Computed values

reaction Ru(C2H5)Cp(CO)2* → Ru(cyclo[CCHCHCHCH])(C2H5)(CO)2* + H* on Ru(10-15) precovered with 8.9 O per nm², 1.69 nm² cell by harmonic transition-state theory on rev-vdW-DF2 (remark: this method missed its lab check on clean surfaces' barriers; the layer rearranges into a higher form than its reference, and a lower one may exist; the layer has a lower arrangement that the search missed; the search may have missed a lower arrangement of the layer; may be too fast, as any rise to the separated fragments isn't counted) -> log10 of the forward rate constant in s⁻¹ (200 °C) 7.5, log10 of the forward rate constant in s⁻¹ (300 °C) 8.5, log10 of the forward rate constant in s⁻¹ (400 °C) 9.3